[r2SCAN] Zn3Cu5 (Cmmm): computed band gap = 0.0 eV
[HSE06] AlAu5Ag2 (Pbam): computed band gap = 0.0 eV
[HSE06] C11H8BrNO3 (P-1): computed band gap = 2.6 eV
[HSE06] SnLi2Rb2O4 (C2/m): computed band gap = 4.3 eV
[r2SCAN+rVV10] C8H5NO4 (Pna21): computed band gap = 3.0 eV
[r2SCAN] Au3Ni8Sc (R3m): computed band gap = 0.0 eV
[HSE06] UCm2N4 (Pbam): computed band gap = 2.3 eV
[HSE06] Os3CeTl2O12 (R-3m): computed band gap = 0.0 eV
[HSE06] ZnSrF4 (P21/c): computed band gap = 7.0 eV
[r2SCAN+U] Ca2MnIrO6 (P21/c): computed band gap = 0.0 eV
[HSE06] Bi2Sr3BaO (I4mm): computed band gap = 1.2 eV
[HSE06] BiCa2Sb (R3m): computed band gap = 0.0 eV